When a freestanding sheet of germanium selenide (uniaxially strained by +1.5% along a shortest lattice vector) is calculated with PBEsol, the lattice parameter along the a axis is 4.000 Å, the lattice constant b is 4.023 Å, the ⟨dNN⟩ is 2.500 Å, the vertical height h between the lowest and highest atoms is 2.651 Å, the minimum first-shell distance around Se is 2.500 Å and the first-shell Se bond distance (max.) is 2.688 Å.
We ran rSCAN on TiSiC2 (Pmm2) and found that its density of states N(E) averaged over approximately EF ± 0.2 eV is 0.336 states/eV per atom and its mean Fermi speed is 5.263 10⁵ m/s.
When FeAg (R-3m) (+0.8% biaxial strain in the (10-10) plane) is calculated with MACE-MPA-0 (machine-learned potential), the atomic volume is 15 Å³/atom.
When InVP2Br2 (P-6m2) (-3% [1-100] uniaxial strain) is calculated with LDA, the computed band gap is 0.0 eV.
We ran PBEsol on rock-salt silver fluoride (remark: without LO-TO splitting) and found that its top zone-centre optical mode is 194 cm^-1. In experiments on it, the zone-centre TO phonon is 176 cm⁻¹ (low temperature).
We ran PBEsol on Sc3GaN4 (R-3m) (on the lattice of Sc3InN4) and found that its static dielectric constant is 75.
We ran PBEsol on cubic zinc sulfide and found that its bulk modulus K is 78 GPa. Experiment gives it a bulk modulus of 77.1 GPa (cubic).
We ran PBEsol on ordered Mo0.5W0.5B4 (C2/m) (+1.2% [001] uniaxial strain) and found that its first-shell B bond distance (max.) is 1.943 Å and its average strain perpendicular to the loading direction is -0.220 %.